DFT results

Crystal & Space group & System & Theory & Ionization energy [eV] \\
\hline
(11$\bar{2}$0) In$_2$AlN$_3$ surface & P$\bar{3}$m1 & 9.4 Å thick layer & HISS & 5.16 \\
(001) BaTiO$_3$ surface & C2/m & 12.1 Å thick layer & optPBE-vdW & 6.17 \\